Q: What does HSE06+SOC give for AgCuAl2Se4 [#121]?
A: The intrinsic S at T = 900 K (DOS scattering model) is -942 μV K⁻¹.

Q: What does r2SCAN+SOC give for 1T-TiSe2 (remark: The undoped crystal's own electrons and holes change the coefficient by 10 μV/K or more up to 10²⁰ per cm³ at 300 K, up to 10²¹ at 600 K and up to 10²¹ at 900 K, and the second set's often at heavier doping and lower temperature too. Those values, of which some even have their sign reversed, hang on the overlap, and on giving electrons and holes the same relaxation time. r2SCAN can close a real gap. HSE06 gives these bands no gap)?
A: The intrinsic S at T = 300 K (DOS scattering model) is 24 μV K⁻¹, the intrinsic S at T = 600 K (DOS scattering model) is 49 μV K⁻¹ and the intrinsic S at T = 900 K (DOS scattering model) is 55 μV K⁻¹.